DFT results

At the DFT-r2SCAN level, Pd6CuIn (space group #123) shows a DOS within ~0.4 eV of EF of 0.832 states/eV per atom.
At the DFT-r2SCAN level, a neutral Sb vacancy defect in a sheet of SbAsO3 (supercell size: 30 atoms) (remark: doubtful) shows a conduction band minimum below the vacuum level of 5.72 eV.
At the DFT-HSE06 level, the MnPt3Cu(110) surface (space group #63) (slab thickness = 7.6 Å) (remark: not the ground state) shows a WF of 4.84 eV.
At the r2SCAN+rVV10 level, As on the S site (next to 1 Mg and 3 Y) in Mg2Y3CrS8 (space group #166) (site fraction 1/16) shows a max. atomic spin moment ms of 2.961 μB.
At the PET-MAD-S 1.6 (machine-learned potential) level, Nb on the Mo site (site 2 of 4) in TiMo7 (space group #123) (site fraction 1/28) shows a substitution energy of -0.02 eV.
According to HSE03, Ba6Os2N6O (space group #148) has a max. atomic spin moment ms of 0.487 μB.
At the DFT (LDA) level, an isolated sheet of SnSSe (space group #186) (3-layer) shows a computed Eg^dir of 0.791 eV.
According to DFT-HSE06, BiPTe (space group Pnma) has a DOS within ~0.4 eV of EF of 0.109 states/eV per atom.
At the DFT-HSE06 level, the Ba2Rh(11-20) surface (space group #164) (slab thickness = 8.8 Å) (remark: doubtful: it includes the strain energy of another functional's geometry) shows a surface formation energy of 0.35 J m⁻².
At the DFT-HSE06 level, In substituting for Ge (next to 1 Al and 3 Ge) in AlGeP (space group P3m1) (1 in 8) shows a computed largest eigenvalue gap in the neighborhood of the Fermi level of 0.346 eV and a computed highest occupied to lowest unoccupied eigenvalue gap of 0.000 eV.
At the DFT (LDA) level, Hg on the Al site in magnesium aluminate spinel (space group #227) (site fraction 1/16) shows a net spin magnetic moment per cell of 0.998 μB and a max. atomic spin moment ms of 0.206 μB.
According to DFT-HSE06, neutral antisite Ga on the Ir sublattice in BaCaIrGa (space group #160) (supercell size: 28 atoms) has a DOS within ~0.4 eV of EF of 0.631 states/eV per atom.